r²SCAN+rVV10 predicts that Ir2NaPtTe6 (P-31m, trigonal) has a V/N of 26.5 Å3/atom. r²SCAN+rVV10 predicts that Bi26InMg32 (P-31m, trigonal) has a V/N of 28.6 Å3/atom. r²SCAN+rVV10 gives RbSb3Th2 (P-3m1, trigonal) a V/N of 37.2 Å3/atom. r2SCAN gives YFeB2 (Pnma) a V/N of 11.8 Å3/atom. r2SCAN gives Al4C4Th (P2/m, monoclinic) a V/N of 14.3 Å3/atom. HSE06 gives Na5Mo2O8(OH)·H2O (P2_1/m, monoclinic) a V/N of 14.0 Å3/atom. r2SCAN gives Ge2Mo3Si4 (I4/mmm, tetragonal) a V/N of 13.9 Å3/atom. r2SCAN predicts that Fe4NaPt2 (P4_2/mnm, tetragonal) has a V/N of 15.7 Å3/atom. r²SCAN+rVV10 predicts that BiO4Sc (P2/c, monoclinic) has a V/N of 12.5 Å3/atom. r2SCAN predicts that IrRh5Se8 (P2, monoclinic) has a V/N of 18.6 Å3/atom. r2SCAN gives Br2H12Sr7 (P-6, hexagonal) a V/N of 16.7 Å3/atom. r2SCAN gives NaY3Sc4Si3Te (P4/nmm) a V/N of 24.1 Å3/atom. HSE06 gives N2SeZr2 (P6_3/mmc, hexagonal) a V/N of 15.1 Å3/atom. r2SCAN gives Mn4O12Sr3Tl2 (C2/m, monoclinic) a V/N of 14.0 Å3/atom. r2SCAN gives ZrTa2C2 (R-3m) a V/N of 13.5 Å3/atom. r2SCAN predicts that Gd15TiSi8O40 (P1) has a V/N of 12.8 Å3/atom. r2SCAN gives AlLiRuSi (F-43m, cubic) a V/N of 12.7 Å3/atom. r2SCAN predicts that Cu3N3Pt6Ti7 (Pm-3m, cubic) has a V/N of 13.0 Å3/atom. r2SCAN predicts that CoFeGa6 (Cmmm, orthorhombic) has a V/N of 15.5 Å3/atom. r²SCAN+U+rVV10 predicts that BiCu2O3 (P2_1/m, monoclinic) has a V/N of 13.8 Å3/atom. r²SCAN+rVV10 gives Ca6Mg2As2Te5 (R-3m) a V/N of 28.9 Å3/atom. r2SCAN gives CdF4Zn (C2/c, monoclinic) a V/N of 12.3 Å3/atom. HSE06 gives Pd7Se (Fm-3m, cubic) a V/N of 15.2 Å3/atom. r²SCANh predicts that Ga16GeO40Sn7 (Pmm2, orthorhombic) has a V/N of 11.6 Å3/atom.